| Formula | Symmetry | Case | Functional | Remark | Result |
|---|---|---|---|---|---|
| In6AlGaP2Sb6 | Imm2 | - | DFT (r2SCAN) | - | average volume per atom 31.2 Å³ per atom |
| MnCoAlSi | F-43m, No. 216 | (110)-oriented surface, 5.9 Å film | DFT (PBE) | doubtful: it includes the strain energy of another functional's geometry | surface formation energy 1.98 J m-2 |